DFT results

## AlGa4In3N8 (R3m), Pb_In center (site 2 of 3), 1 out of 9
DFT-LDA results
remark: doubtful: it includes the strain energy of another functional's geometry
ΔE_sub: 2.24 eV

## Pb3S2Te (P-1), Sb substituting for Te, 1 in 4
HSE06 hybrid DFT results
remark: doubtful: it includes the strain energy of another functional's geometry
ΔE_sub: 1.67 eV

## chalcopyrite CuInS2, Fe_In center, 1 out of 8
SOGGA11 results
remark: doubtful: it includes the strain energy of another functional's geometry
ΔE_sub: 0.56 eV

## L12 Al3Ti, Ta_Ti center, 1 out of 8
HSE06 hybrid DFT results
remark: doubtful
ΔE_sub: 0.85 eV